Simulation summary

At the PBEsol level, a single W adatom on Mo(110) with Sb in a quarter of its top layer (remark: not checked against measurements; the adatom is metastable, as it's lower once it enters or rearranges the surface; it may sink or react before it hops; the adatom is partly embedded, or the surface buckles under it; the added element's arrangement is assumed) shows a surface exchange barrier of 0.309 eV.